DFT results

formula, symmetry, system, functional, remark, result
zinc selenide (ZnSe), No. 216, "In_Zn at the Se core of the 30° Shockley partial dislocation, Burgers vector 1/6⟨112⟩, line along ⟨110⟩, glide plane (111), lowest core structure found, one defect per 16.0 Å of line", DFT (r2SCAN), -, "In nearest-neighbour distance at the dislocation core (q = +1) 2.54 Å; Loewdin partial charge of the indium atom at the dislocation core, for overall defect charge +1 0.41 e; distance of the lowest-energy site from the dislocation core centre, charge state +1 0.5 Å; excess Voronoi volume of its most stable site in the clean dislocation core, for charge state +1 -2.2 %"
m-hafnium oxide, -, "(Si_Hf–S_O) defect complex, charge +1, spin 1/2, on the O site with 4 Hf at a mean 2.20 Å, about C1 symmetry, nucleus: S with 1 Si at 2.18 Å, 1 O at 2.35 Å and 3 Hf at 2.57 to 2.76 Å, part of the defect and with the most spin", r²SCAN on HSE06 geometries, this charge is never the stable one, Voronoi spin population of the atom 0.472 electrons
wurtzite gallium nitride, No. 186, "(Fe_Ga–B_Ga) defect complex, charge 0, spin 5/2, about C1 symmetry, nucleus: Ga with 4 N at 1.94 to 1.95 Å, 3.22 Å from the atom with the most spin", PBEsol on HSE06 geometries, "the sign means little, as η is near 1", ⁶⁹Ga quadrupolar coupling constant CQ -1.96 MHz
α-cristobalite SiO2(101) with 4.9 single silanols per nm², -, "band of the Si-O stretch of OH bonded to Hf and Si (mixed with the torsion of OH bonded to Si; 2 modes per cell) at the reacting site before the step Hf-O-H* + ZnEt2 → Hf-O-ZnEt* + C2H6 (earlier: HfCl4 binds at O-H and loses Cl as HCl, then H2O replaces the grafted group's Cl with OH, releasing HCl (three times)), 1.6 nm² cell", rev-vdW-DF2, -, mean bond distance of the stretching bonds 1.682 Å